DFT-r2SCAN predicts that the neutral Ti vacancy (next to 4 Ag and 8 Ti) in tetragonal AgAuTi₄ (space group P4/mmm) (calculated in a cell of 24 atoms) has a density of states within about 0.4 eV of the Fermi energy of 0.793 states/eV per atom.

DFT-HSE06 gives the (001) surface of Pb4S3Se (space group P21/m) (11.9 Å film) a calculated band gap of 1.80 eV.

r2SCAN+SOC predicts that substitutional Ca on the Y site (14-fold site) in monoclinic Ag₅AuY₆ (space group P2/m) (sublattice concentration 1/12) (remark: doubtful: it includes the strain energy of another functional's geometry) has a substitution energy E_sub of 0.12 eV.

DFT (LDA) gives the (100) surface of FeIr2Ni (space group I-4m2) (7.3 Å film) a total magnetic moment per atom of 0.81 μB/atom.

DFT-r2SCAN gives substitutional Cd on the Au site (14-fold site) in rhombohedral Au₃Mg₄As (space group R-3m) (sublattice concentration 1/12) (remark: doubtful) a c-axis length of 23.68 Å.

DFT-HSE06 gives monoclinic AlIn₂As₂Sb (space group C2/m) a density of states within about 0.4 eV of the Fermi energy of 0.341 states/eV per atom.

HISS gives a (010)-oriented film of AlNiPt₂Co₂ (thickness t ≈ 7 Å (ordered-cell indices), Cu substitution at the outermost Al sites) a calculated band gap of 0.00 eV.

r2SCAN+D3(BJ) gives substitutional Se on the Br site (1-fold site) in tetragonal niobium(V) oxybromide (space group P-42₁m) (sublattice concentration 1/24) a total magnetic moment per cell of 1 μB and a highest spin magnetic moment among all atomic sites of 0.603 μB.

HISS gives trigonal HgCd₂SSe₂ (space group P3m1) a calculated minimum direct band gap of 1.210 eV and a directional harmonic mean hole mass ⟨1/m_h*⟩⁻¹ of 0.242 m0.

DFT-PBEsol predicts that tetragonal ZnHgMg₂Se₄(100) surface (space group I-42m) (5.9 Å slab) has a mean NN distance of 2.440 Å, a slab thickness d between the centres of the outermost atoms of 6.116 Å and a shortest nearest-neighbor distance of 2.311 Å.

HSE06+D3(BJ) gives the neutral O vacancy (site 2 of 5) in triclinic Be₂H₃BO₅ (space group P1) (33-atom supercell, referenced to the pure elements) (remark: doubtful: it includes the strain energy of another functional's geometry) an E_form of 7.33 eV.

DFT-PBEsol predicts that a (001)-oriented film of Al₈RhIr₂ (thickness t ≈ 11 Å (ordered-cell indices), Pt substitution at the outermost Al sites) has a work function φ of 5.20 eV.

DFT-PBEsol predicts that a neutral Ag-on-Cu antisite (site 2 of 3) in tetragonal Zn₄Cu₃Ag (space group P4/mmm) (calculated in a cell of 32 atoms) has a density of states within about 0.4 eV of the Fermi energy of 0.250 states/eV per atom.

OFR2 predicts that substitutional Cu on the Ni site (site 1 of 3) in hexagonal Ni₇Ta (space group P-6m2) (sublattice concentration 1/21) (remark: doubtful: it includes the strain energy of another functional's geometry) has a substitution energy E_sub of -0.04 eV.

SG4 gives substitutional Bi on the Sn site in inverse perovskite SnCa₃O (with 25% bismuth) a calculated E_gap (HOMO-LUMO) of 0.000 eV.

DFT-r2SCAN predicts that substitutional Ru on the Bi site in monoclinic TaBiBa₂O₆ (sublattice concentration 1/4) has a total magnetic moment per cell of 1 μB and a highest spin magnetic moment among all atomic sites of 0.673 μB.

r2SCAN+rVV10 gives a neutral Ni-on-Hf antisite in tetragonal Ni₃CoHf₂Si₄ (space group P-4m2) (calculated in a cell of 40 atoms) a density of states within about 0.4 eV of the Fermi energy of 0.501 states/eV per atom, a spin polarisation of the electronic states near the Fermi level of 3.35 %, a total magnetic moment per cell of 4.11 μB and a highest spin magnetic moment among all atomic sites of 0.877 μB.

DFT (LDA) predicts that substitutional N on the O site (next to 2 Cu) in orthorhombic CuYO₃ (space group Pbcm) (sublattice concentration 1/24) has a total magnetic moment per cell of 1 μB and a highest spin magnetic moment among all atomic sites of 0.852 μB.

DFT-PBEsol predicts that orthorhombic La₃PSe₂ (space group Immm) has a density of states within about 0.4 eV of the Fermi energy of 0.460 states/eV per atom.

DFT-r2SCAN predicts that Fe2Pd2Ni3Pt3 (space group P1) has a total magnetic moment per atom of 1.05 μB/atom.

DFT-PBEsol predicts that the neutral O vacancy (site 1 of 3) in theta-aluminum oxide (supercell of 30 atoms, under oxygen-rich conditions) has an E_form of 6.26 eV.

DFT-PBEsol gives the (100) surface of Cu3InSe4 (space group I-42m) (11.2 Å film) a density of states within about 0.2 eV of the Fermi energy of 0.563 states/eV per atom.

PET-OMAD-S (machine-learned potential) gives orthorhombic La₇Sr(100) surface (space group Immm) (9.2 Å slab) a specific surface energy of 0.59 J m-2.

r2SCAN+rVV10 predicts that an ultrathin sheet of monoclinic GeBiSbTe₄ (space group Pm) (2-layer-thick film) (remark: doubtful) has an ionisation energy of 5.32 eV.